formula & system & method & remark & mean net Bader charge on the cations of cation layer 1 [e] & mean net Bader charge on the cations of cation layer 2 [e] & mean net Bader charge on the cations of cation layer 3 [e] & mean net Bader charge on the cations of cation layer 4 [e] & mean net Bader charge on the cations of cation layer 5 [e] & mean net Bader charge on the cations of cation layer 6 [e] \\
\hline
short-circuited Pt/o-Hf$_{0.5}$Zr$_{0.5}$O$_{2}$/Pt heterostructure (polar Pca2_1 phase, all layers (111)-oriented) & 6 cation planes thick, ordered alloy, fcc Pt strained to fit the film, abrupt single-domain model, polarization counted from cubic fluorite, polarized from bottom to top, with one O vacancy just under cation plane 3 from the bottom (by its place in the cubic fluorite), on a site that is fourfold in the bulk, one per 45 Å², neutral cell, planes counted from the interface that the polarization points away from & r2SCAN+rVV10 & not checked against measurements; an electrode reconstructed & 2.57 & 2.67 & 2.67 & 2.68 & 2.67 & 2.58 \\